Calculated properties

| Compound | Symmetry | System | Theory | Remark | Result |
|---|---|---|---|---|---|
| face-centered cubic metallic lead | - | - | r²SCAN + Boltzmann transport with electron-phonon scattering | this method missed its lab check on Hall coefficients for a constant mean free path; the phonons aren't converged | ordinary Hall effect (OHE) coefficient at 295 K (weak field, negative for electrons) 0.896 ×10⁻¹⁰ m³/C; 295 K carrier Hall mobility (phonon scattering only) 5.0 cm²/Vs |
| tetragonal Nb4NiSi | P4/mcc | r2SCAN-relaxed structure | LAK + Boltzmann transport with a constant relaxation time | the same calculation in r2SCAN missed its lab check on Hall coefficients for a constant mean free path; so anisotropic that a polycrystal's value can lie far from the mean | ordinary Hall coefficient R0 at 295 K in a weak field parallel to a (negative for electron-like carriers) 2.90 ×10⁻¹⁰ m³/C; low-field ordinary Hall coefficient RH at 295 K for B ∥ c 0.152 ×10⁻¹⁰ m³/C; orientationally averaged weak-field ordinary Hall coefficient at 295 K 1.99 ×10⁻¹⁰ m³/C |
| SnNbS2 | P63/mmc | r2SCAN structure | LAK + Boltzmann transport with a constant mean free path | the same calculation in r2SCAN missed its lab check; the mean Hall coefficient's sign depends on the scattering that is assumed; so anisotropic that a polycrystal's value can lie far from the mean | ordinary Hall coefficient R0 at 295 K in a weak field parallel to a (negative for electron-like carriers) 1.57 ×10⁻¹⁰ m³/C; low-field ordinary Hall coefficient RH at 295 K for B ∥ c -2.36 ×10⁻¹⁰ m³/C; orientationally averaged weak-field ordinary Hall coefficient at 295 K 0.261 ×10⁻¹⁰ m³/C |
| L12 HfRh3 | - | - | PBEsol + Boltzmann transport with electron-phonon scattering | the same calculation in r2SCAN missed its lab check on Hall coefficients for a constant mean free path | ordinary Hall effect (OHE) coefficient at 295 K (weak field, negative for electrons) 2.71 ×10⁻¹⁰ m³/C; 295 K carrier Hall mobility (phonon scattering only) 24 cm²/Vs |